Calculated properties

[RPBE] isolated Ta adatom on Cu(100) under 1.5% biaxial compressive strain (remark: not checked against measurements; functionals disagree on its spin): hopping diffusion barrier in the easiest direction = 0.719 eV, barrier for exchange with a surface atom = 0.561 eV
[RPBE] isolated W_ad on Pt(111) with a 1/4 ML C adlayer (remark: not checked against measurements; the added element's arrangement is assumed): hopping diffusion barrier in the easiest direction = 1.347 eV